Calculated properties

La3Fe2AlO9 [Cmmm] / DFT-LDA / net moment: 0.42 μB/atom
Sc2RuFeO6 [R3] / GGA-PBE (remark: doubtful: the cells may be in different spin or electronic states, so their differences needn't come from the stated change) / net moment: 0.40 μB/atom
FePtNi₂ [P6̄m2], uniaxially strained by +1.2% along [11̄00] / AM05 / net moment: 1.06 μB/atom
cobalt(II) iodide (CoI₂) [C2/m] / rVV10 (remark: doubtful: the cell's symmetry or starting geometry may have kept it from a lower structure) / net moment: 0.03 μB/atom
CoAg [Pm-3m] / WC / net moment: 0.85 μB/atom
Gd₅B₈Si₂ [P4/mbm] / PBE+U / net moment: 2.39 μB/atom
SrNi₂Al₉ [P6/mmm] / GGA-PBE / net moment: 0.00 μB/atom
BiFeO3 [R3c], -0.5% biaxial strain in the (0001) plane / HSEsol (remark: not the ground state) / net moment: 1.00 μB/atom; vs observed: BiFeO3 (perovskite): saturation moment per atom 0.01 μB (in a saturating field, 5 K, weak ferromagnetism of canted antiferromagnet, epitaxial film, SQUID magnetometry)